At the r²SCAN level, amorphous Si80Al20 oxynitride with 71% N (remark: a learned potential made the glass) shows a static relative permittivity ε_r of 8.463. According to r²SCAN, amorphous Ta59Al25Hf16 oxide (remark: a learned potential made the glass) has a static relative permittivity ε_r of 13.802.